First-principles data

According to revPBE, alpha-quartz GeO2 in P3221 (+2% biaxial strain in the (0001) plane) has an average electron effective mass of 0.43 mₑ.
According to SevenNet-0 (machine-learned potential), SrHfO<sub>3</sub> in Imma, No. 74 has a cell volume per atom of 14 Å³ per atom.
At the revPBE+D3(BJ) level, a sheet of InS (+1.5% biaxial strain in its plane) shows a CBM depth below vacuum of 4.6 eV.
According to GGA-PBE, Sc<sub>3</sub>TiN<sub>4</sub> in Pm-3m, No. 221 (+2% [111] uniaxial strain) (remark: doubtful) has a density of states within about 0.2 eV of the Fermi energy of 0.165 states/eV per atom.
According to vdW-DF-cx, SnSb in F-43m, No. 216 has a heat of formation of 0.3 eV/atom.
At the GGA-PBE level, Ir<sub>2</sub>ZnSi<sub>2</sub> in P-3m1, No. 164 ((0001) in-plane biaxial strain of +1.5%) (remark: doubtful) shows a cell length c of 5.256 angstrom.
At the MACE-MPA-0+D3(BJ) (machine-learned potential) level, CuGaBr<sub>4</sub> in C2/m, No. 12 (remark: without LO-TO splitting) shows a maximum zone-center phonon frequency (no LO-TO splitting) of 217 cm⁻¹.
At the GGA-PBE level, matlockite-type BaFI (uniaxial strain ∥ [110]: -2.25%, transverse dimensions constant) shows an energy relative to the unstrained structure of 2.763 meV/atom and an axial stress under uniaxial loading (tensile positive) of -1.339 GPa.
According to PET-MAD-S 1.6 (machine-learned potential), Co<sub>3</sub>NiSi<sub>8</sub> in Pm-3m, No. 221 (uniaxial strain ∥ [001]: +2.4%, transverse dimensions constant) has an energy relative to the unstrained structure of 4.883 meV/atom and an axial stress under uniaxial loading (tensile positive) of 5.084 GPa.
According to DFT-LDA, ScGaB<sub>2</sub>N<sub>4</sub> in Amm2, No. 38 has a cell volume per atom of 9 Å³ per atom.
According to DFT-LDA, SnTe2 in Fd-3m has a cell volume per atom of 31 Å³ per atom.
According to DFT-LDA, Sc<sub>2</sub>Ni<sub>2</sub>SnS in R3m, No. 160 ((0001) in-plane biaxial strain of -1%) (remark: doubtful) has a density of states within about 0.2 eV of the Fermi energy of 0.132 states/eV per atom.